Calculated properties

[r2SCAN] Nd3Si2O8Cl (C2/c, No. 15): highest polar longitudinal optical phonon frequency = 1040 1/cm
[r2SCAN] alpha-zinc borate phosphate, for T = 600 K: grain-interior phonon thermal conductivity parallel to a at 100 nm grain size = 1.1 W/m·K, κ_L along b in a single 100 nm grain = 1.0 W/m·K, lattice thermal conductivity along the c axis within a single 100 nm grain = 1.3 W/m·K
[r2SCAN] PtZrGe (F-43m, No. 216): vibrational Helmholtz free energy at 50 K = 30 meV/atom, vibrational Helmholtz free energy at 100 K = 27 meV/atom, vibrational Helmholtz free energy at 200 K = 8 meV/atom, vibrational Helmholtz free energy at 298 K = -22 meV/atom, vibrational Helmholtz free energy at 600 K = -155 meV/atom, vibrational Helmholtz free energy at 1000 K = -392 meV/atom
[HSE06+SOC] tetragonal LaVO4 (I41/amd), holes: Seebeck coefficient at 600 K and a carrier concentration of 1e+18 cm⁻³ = 824 uV/K, Seebeck coefficient at 600 K and a carrier concentration of 1e+19 cm⁻³ = 626 uV/K, Seebeck coefficient at 600 K and a carrier concentration of 1e+20 cm⁻³ = 428 uV/K, Seebeck coefficient at 600 K and a carrier concentration of 1e+21 cm⁻³ = 233 uV/K
[r2SCAN+SOC] Ca2P2S6 (P2_1/c, No. 14), negative charge carriers (e⁻): Seebeck coefficient at 900 K and a carrier concentration of 1e+18 cm⁻³ = -775 uV/K, Seebeck coefficient at 900 K and a carrier concentration of 1e+19 cm⁻³ = -576 uV/K, Seebeck coefficient at 900 K and a carrier concentration of 1e+20 cm⁻³ = -379 uV/K, Seebeck coefficient at 900 K and a carrier concentration of 1e+21 cm⁻³ = -186 uV/K
[PBEsol+U] double perovskite OsCa3O6: highest polar longitudinal optical phonon frequency = 683 1/cm
[r2SCAN+U] TiScLa2O6 (P2_1/c, No. 14): averaged La self-IFC = 173 N/m, averaged Sc self-IFC = 270 N/m, averaged Ti self-IFC = 287 N/m, averaged O self-IFC = 150 N/m
[r2SCAN] RhDySr3O6 (R-3c, No. 167): frequency of the highest phonon mode = 599 1/cm, highest LO phonon frequency at Γ = 599 1/cm, average phonon wavenumber = 289 1/cm, first-moment Debye temperature = 553 K, largest gap in the phonon spectrum = 14 1/cm, zero-point vibrational energy (ZPVE) = 53.7 meV/atom